Computed values

Q: What does PBEsol give for a random distribution of aluminum vacancies in Al5Mo (R-3c) (defect-to-lattice-site ratio 6.2:100, corresponding to 8% of the aluminum positions) (remark: many defects may have changed form on relaxing)?
A: The root-mean-square displacement of the atoms from their lattice sites is 0.26 Å and the largest principal strain against the perfect crystal at equal volume (in any cell, uncertain by up to 2 points) is 0.7 %.